formula, case, theory, remark, result
the reaction Ti(NH2)I4* → Ti(NH)I4* + H* on N/Ti-terminated TiN(100), -, harmonic transition-state theory on r²SCAN+rVV10//rev-vdW-DF2, the same calculation in rev-vdW-DF2 missed its lab check on barriers, "log10 of the forward rate constant in s⁻¹ (200 °C) 1.1; log10 of the forward rate constant in s⁻¹ (300 °C) 3.1; log10 of the forward rate constant in s⁻¹ (400 °C) 4.6; log10 of the backward rate constant in s⁻¹ (300 °C, per site at unit coverages) 6.7"
gas-phase reaction [Y(SiH3)3]2 → 2 Y(SiH3)3, -, r²SCAN-D4//PBE0-D3(BJ), not checked against measurements, dissociation enthalpy at 298 K 369.5 kJ/mol
WOCl4 adsorbed on bare C54-TiSi2(001), "coverage 0.64 per nm², intact", r²SCAN+rVV10, "the thin slab distorts; the surface is metastable, as it has a lower form", shortest bond from adsorbate W to surface Ti 3.15 Å; shortest bond from adsorbate Cl to surface Ti 2.37 Å; shortest bond from adsorbate W to surface Si 2.50 Å; shortest bond from adsorbate O to surface Ti 1.86 Å; largest change in W-Cl bond length on adsorption 0.307 Å; largest change in W-O bond length on adsorption 0.202 Å
pristine RuAl (110) facet, "surface Ru atom (bonded to 6 Al and 4 Ru, and to S of the adsorbate; 0.1 Å above the adsorbate-free surface's top heavy atom) beside reacted MeSH (split into CH3S (on Ru) and H (on Ru)), adsorbed at a surface density of 1.00 × 10¹⁴ per cm²", RPBE ΔSCF on r²SCAN+rVV10 geometries, "its lab check passed, but had no case like this; other products may be lower", core-level Ru 3d5/2 binding-energy shift (relative to the substrate's own line) 0.30 eV
Cl substituting for Co at the Σ9 (221)[1-10] symmetric tilt grain boundary in fluorite CoSi2, 0.79 solute atoms per nm², DFT (r2SCAN), -, "shortest Cl-Si distance 2.33 Å; Bader charge of the Cl solute -0.88 e; expansion normal to the boundary, relative to the clean one 0.08 Å"
reaction SnH2(NH2)2(g) + e⁻ → SnH2(NH2)⁺(g) + NH2⁻(g) + e⁻, -, ωB97M-V//ωB97X-D3(BJ), not checked against measurements, thermochemical threshold energy at 0 K 9.36 eV
SO2 + O channel of gas-phase SO3 dissociation, -, CCSD(T)//ωB97X-D3(BJ), not checked against measurements, bond dissociation energy at 0 K 3.42 eV
bare Ru(0001), "surface Ru atom (bonded to 9 Ru, and to N of the adsorbate; level with the adsorbate-free surface's top heavy atom) beside the adsorbed product of the step aniline → NHPh* + H* (aniline dissociates at a bond to H), coverage 0.99 per nm²", PBEsol ΔSCF on r²SCAN+rVV10 geometries, "its lab check passed, but had no case like this; the product may have lower forms", "core-level Ru 3d5/2 binding energy (from the Fermi level, calibrated to one measured line) 279.91 eV; core-level Ru 3d5/2 binding-energy shift (relative to the substrate's own line) -0.08 eV"
amorphous SiO2 with 4.1 OH/nm², "reaction O-H* + HfCp(NMe2)3 → O-Hf(C5H5)(NMe2)2* + HNMe2 (HfCp(NMe2)3 = (cyclopentadienyl)tris(dimethylamido)hafnium) at a full inhibitor layer of 1,2,4-triazole (bound by triazole + OH* → C2H2N3* + H2O; 3.4 per nm²), less one molecule per cell,, 1.45 nm² of surface per supercell", HSE06-D3(BJ)//r²SCAN+rVV10, not checked against measurements; one patch of a glass that a learned potential made; the slab has a lower form, reaction energy (from the separated reactants to the adsorbed products) -1.65 eV; reaction energy (from the separated reactants to the separated products) -0.80 eV
Mg in place of one Ti atom 2.2 Å below the Ti(0001) surface, -, r²SCAN+rVV10 on rescaled rev-vdW-DF2 geometries, "the same calculation in rev-vdW-DF2 missed its lab check on pure metals; magnetic, but relaxed without spin; reference state: magnetic, but relaxed without spin", "segregation energy (from the like site 4.5 Å deep, negative if this site is favored) 0.27 eV"
aqueous cleavage of the Si-O bond of Si(C3H7)(OH)2-OSiH3 (a cluster model of a low-k film or a silane's monolayer) by F⁻, "1 M etchant, 3 more waters treated explicitly, associative channel", ωB97M-V/SMD//B3LYP-D4, this method missed its lab check; the change with temperature is unreliable, "Gibbs energy barrier at 80 °C (largest rise from the reactants or any minimum reached first) 78.3 kJ/mol; log10 of the Eyring rate per bond in s⁻¹ (80 °C, 1 mol/L of etchant) 1.3"
isolated neutral Tc–Ru atom pair, "lowest-lying state found, measured from the free-atom dissociation limit", scalar-relativistic MP2, not checked against measurements, interaction energy (0.45 Å apart) 3745.5 eV; interaction energy (0.5 Å apart) 2725.3 eV; interaction energy (0.6 Å apart) 1549.6 eV; interaction energy (0.7 Å apart) 914.7 eV; interaction energy (0.8 Å apart) 531.5 eV; interaction energy (0.9 Å apart) 307.8 eV